DFT results

With DFT (r2SCAN), we obtain for ScPtPdZn (space group I-4m2) a volume of 15.7 Å³/atom. Calculations on Ta2Nb2FePt (space group Cmmm) (2 + 2 superlattice) with DFT-PBEsol yield a bulk modulus of 231 GPa.